Computed values

WMn₃O₆ (R3̄), point defect Va_O⁰, O-rich regime | r²SCAN | formation energy 5.05 eV
Hf₂MgN₃ (Pnma), point defect Va_N⁰, N-rich regime | r²SCAN | formation energy 4.31 eV
PtBiS (P2₁3), point defect Va_S⁰, S-rich regime | r²SCAN | formation energy 1.19 eV
Cu₂GeSe₂S (Cc), point defect Va_Cu⁰, Cu-rich regime | r²SCAN | formation energy 0.18 eV
Na₃GeTe₃ (P2₁/c), point defect Va_Te⁰, Te-rich regime | r2SCAN+rVV10 | formation energy 1.30 eV
Mo₂MgO₄ (Fd3̄m), point defect Va_O⁰, O-rich regime | r2SCAN+U | formation energy 5.38 eV
BeHg₂Te₃ (Cmc2₁), point defect Va_Hg⁰, Hg-rich regime | r2SCAN+rVV10 | formation energy 1.23 eV
CoNa₂GeO₄ (Pmn2₁), point defect Va_O⁰, O-rich regime | r2SCAN+U | formation energy 4.15 eV
CaP₂O₆ (P2₁/c), point defect Va_O⁰, O-rich regime | r²SCAN | formation energy 3.95 eV
SrBiO3 (P21/c), neutral O vacancy, O-rich | r²SCAN | formation energy 1.78 eV
hexagonal Pt₃U, point defect Va_U⁰, U-rich regime | r²SCAN | formation energy 4.88 eV
Zr4InGe7 (Pmm2), neutral Zr vacancy, Zr-rich | r²SCAN | formation energy 2.03 eV